{"formula": "amorphous HfO2 film surface carrying 6.7 fluorine atoms per nm²", "case": "ligand transfer F* + Al(CH3)3 → CH3* + AlF(CH3)2, which hands CH3 to a top Hf atom (originally bonded to 5 F and 1 O), 1.19 nm² supercell", "xc": "r2SCAN+rVV10", "remark": "one patch of a glass that a learned potential made; the surface is metastable, as it has a lower form", "interatomic C-Hf distance in the activated complex (bond made by the reaction) [Å]": 2.33, "interatomic Al-F distance in the activated complex (bond made by the reaction) [Å]": 1.79, "Al-C separation at the saddle point (bond broken in the reaction) [Å]": 2.56, "F-Hf separation at the saddle point (bond broken in the reaction) [Å]": 2.15, "lower bound on ν‡, the imaginary frequency at the saddle point [1/cm]": 105}